- ZnAlMoO4 (space group P-4m2): r²SCAN energy of formation -2.35 eV/atom
- LiLa2CuO2Te2 (space group P-4m2), calcium substitutional on lanthanum: a hydrogen-like model (on r2SCAN's band mass) (remark: a hydrogen-like estimate) defect's acceptor level, above the valence-band top 0.04 eV, defect's deepest level, from the nearer band edge 0.04 eV
- Th2GeSe (space group I4_1/amd), (105) surface plane: r2SCAN+rVV10 work function 3.01 eV
- RaHfN2 (space group Pbca): DD-RSH-CAM with r2SCAN's spin-orbit coupling computed band gap 2.97 eV
- Li6UZr2N6 (space group P-31m): r²SCAN net moment 0.00 μB/atom
- Ba3Ru2O6(O2)3 (space group C2/m): r²SCAN computed least direct gap 0.14 eV
- RaPd5 (space group P6/mmm): GGA-PBEsol volume 19.1 Å³/atom
- Zr2Ni3Pd3 (space group P3m1): r²SCAN net moment 0.00 μB/atom
- RbCdAs (space group P6_3/mmc): r²SCAN volume 32.3 Å³/atom
- Ag5V2O8 (space group P-4), neutral vacancy on the oxygen sublattice: r²SCAN change of the net moment by a vacancy -2.31 μB
- β-manganese(IV) oxide (space group P4_2/mnm): r2SCAN+rVV10 net moment 0.00 μB/atom
- Cu2CdGe4S10 (space group I-42d): r²SCAN energy of formation -0.43 eV/atom
- Cu5S3 (space group C2/m), no spin: r²SCAN energy of formation -0.23 eV/atom
- GaZr4P2Te4 (space group P2/m): r²SCAN volume 25.0 Å³/atom
- Cu2MgSiTe3S (space group Cm), (010) surface plane: r2SCAN+rVV10 surface energy 0.63 J/m2
- Ca6Au2Si9 (space group Fmm2), neutral vacancy on the calcium sublattice, Ca-rich: r²SCAN defect formation energy 3.57 eV
- BaCaMgH6 (space group R3): r²SCAN electronic permittivity by r2SCAN 3.46
- Si10C10F (space group P-3m1): r2SCAN+rVV10 volume 10.4 Å³/atom
- Cs4NbAsS3 (space group P1), (01-1) surface plane: r2SCAN+D3 (remark: about 0.5 eV more on a face of like energy) semilocal ionisation energy 2.80 eV, semilocal electron affinity 0.81 eV
- Y2HfTa2Ge4 (space group P4_1): r²SCAN net moment 0.00 μB/atom
- Ta2V3Si (space group P63/mmc): r²SCAN bulk modulus 206 GPa
- Cs2GeCl4 (space group Pnma), no spin: r2SCAN+rVV10 volume 33.6 Å³/atom
- chalcopyrite In0.5Al0.5As: HSE computed least direct gap 1.64 eV
- GaTi4Ge2AsO16 (space group Pmma): r²SCAN bulk modulus 221 GPa
- Mg11Ga18S36 (space group P1): HSE energy above competing phases 39 meV/atom
- CuAlS2 (space group P-4m2): HSE computed least direct gap 2.82 eV; vs measured: CuAlS2 (chalcopyrite, I-42d): band gap = 3.5 eV
- CsZr2OTe2 (space group P4/mmm): r2SCAN+rVV10 net moment 0.00 μB/atom
- SrSi6N8 (space group Pmn2_1): HSE computed least direct gap 3.59 eV
- Sc2Mg3Sn3 (space group P6_3/mcm): r²SCAN energy of formation -0.43 eV/atom
- Sn2AsTe (space group R3m), (0001) surface plane: RPBE adsorption energy of COOH by RPBE -0.12 eV
- MnCr2O6 (space group P4_2/mnm): r²SCAN shear modulus 122 GPa, Young's modulus 316 GPa
- LiBiO2(OH)2 (space group P2_1/c), (100) surface plane: r2SCAN+D4 ionization energy 6.23 eV